Computed values

| compound | system | functional | remark | activation energy from the adsorbed state [eV] | transition state energy E_TS referenced to the free reactants [eV] | reverse barrier [eV] | overall activation energy (maximum energy increase from any state to any subsequent state) [eV] |
|---|---|---|---|---|---|---|---|
| H-terminated Si(100)-(2×1) (one H per dimer atom) | etch step I2(g) → I (held as an anion, near the surface but with no covalent bond to it) + I (on a further Si), with the surface's Si-Si parted, and Si-H formed (the first reaction of I2 near the Si-Si back bond of (*Si)SiI3; once the site has reacted with 2 HI), A_cell = 1.18 nm² | r2SCAN+rVV10 | this method missed its lab check on barriers; another bond may react more easily; the saddle covers only part of the step | 1.03 | 0.52 | 0.41 | 1.03 |